First-principles data

crystal & symmetry & case & theory & result & experimental value \\
\hline
In$_{2}$CuLiTe$_{4}$ & I-42m & - & DFT (r2SCAN) & CBM effective mass 0.11 m0 & - \\
Ga$_{2}$Se$_{2}$S & Cm & -3% biaxial strain parallel to (100) & rVV10 & volume 22.8 A^3/atom & - \\
ZrMo$_{2}$CN$_{2}$ & P3m1 & - & OFR2 & density of states within about 0.2 eV of the Fermi energy 0.505 states/eV per atom & - \\
Ru$_{3}$Ta & I4/mmm & - & SCAN+rVV10 & ΔH$_{f}$ -0.15 eV atom⁻¹ & - \\
PtCaBN & P4/nmm & at the lattice parameters of CaNiBN & DFT-PBEsol & mean nearest-neighbour (NN) spacing 1.792 Å; mean distance d$_{avg}$ of the 4 nearest atoms from the Pt site 2.176 Å & - \\
Cd$_{2}$Zn$_{2}$SSe$_{2}$Te & Cm & - & Stillinger-Weber (force field) & volume 25.7 A^3/atom & - \\
ordered ZnS$_{0.25}$Se$_{0.75}$ & Cm & - & DFT-PBEsol & ΔH$_{f}$ -0.70 eV atom⁻¹ & - \\
InPd & Pm-3m & - & r²SCAN+rVV10 & volume 17.3 A^3/atom & - \\
GaBiO$_{2}$S & P4mm & - & SCAN & calculated min. direct gap 2.635 eV & - \\
Ir$_{3}$V & Pm-3m & - & PBEsol+DMFT & largest long-lived d-shell local moment in the paramagnetic state 0.147 Bohr magnetons; instantaneous d-shell moment (maximum over sites) 1.819 Bohr magnetons; quasiparticle mass renormalization 1.093 & - \\
Cd$_{2}$Ni$_{3}$W & P4/mmm & - & TPSS & ΔH$_{f}$ 0.06 eV atom⁻¹ & - \\
Sc$_{2}$SbAsO$_{6}$ & R3m & -0.8% biaxial strain parallel to (10-10) & DFT (r2SCAN) & lowest zone-center optical phonon frequency (negative if imaginary) 74.35 cm⁻¹ & - \\
RuAl & P4/mmm & - & OFR2 & density of states within about 0.4 eV of the Fermi energy 0.763 states/eV per atom & - \\
NaCsTeBr$_{4}$Cl$_{2}$ & C2 & - & hybrid DFT (HSE06) & volume 40.7 A^3/atom & - \\
La2Ag2ZnHgGa4 & C222 & - & hybrid DFT (HSE06) & density of states within about 0.4 eV of the Fermi energy 0.326 states/eV per atom; alloy formation enthalpy from the I-4m2 parent compounds LaAgZnGa$_{2}$ and LaAgHgGa$_{2}$ -1.829 meV per atom & - \\
PtCuCo$_{2}$W$_{2}$Ti$_{2}$ & Fmmm & - & rev-vdW-DF2 & density of states within about 0.4 eV of the Fermi energy 0.952 states/eV per atom & - \\
hexagonal diamond Sn & P63/mmc & -1% biaxial strain in the (0001) plane & DFT (r2SCAN) & (0001) out-of-plane strain 0.436 % & - \\
Pb$_{3}$Sb$_{2}$S$_{4}$Te$_{2}$ & R-3m & - & HISS+SOC & calculated min. direct gap 0.350 eV & - \\
Y3AuAl3Ge2 & P-62m & - & r²SCAN+SOC & volume 20.2 A^3/atom & - \\
PdCs$_{2}$Se$_{2}$ & Immm & - & r²SCAN+D3(BJ) & average high-frequency dielectric constant 5.800; static refractive index n(0) averaged over directions 2.408 & - \\
AlTi$_{2}$C & R3m & - & DFT-PBEsol & room-temperature resistivity 13.5 μΩ-cm & AlTi2C (211 MAX phase, P63/mmc): resistivity = 36 μΩ cm (300 K) \\
In$_{3}$Ni$_{3}$Pd$_{2}$ & P-62m & - & SOGGA11 & volume 17.3 A^3/atom & - \\
GaCa$_{2}$IO$_{6}$ & R3 & - & DFT-PBEsol & ΔH$_{f}$ -1.88 eV atom⁻¹ & - \\
Sc3AlN4 & R-3m & +1% biaxial strain in the (0001) plane & DFT-PBEsol & (0001) out-of-plane strain -0.415 % & - \\